DFT results

compound & symmetry & case & theory & electronic DOS in a window of about ±0.2 eV centered on the Fermi energy [states/eV per atom] & spin polarisation in the vicinity of the Fermi level [%] & maximum atom-resolved spin moment [μ_B] \\
\hline
GeMnZr(001) slab & I4/mmm & 13.5 Å film & r2SCAN & 0.550 & -4.70 & 3.609 \\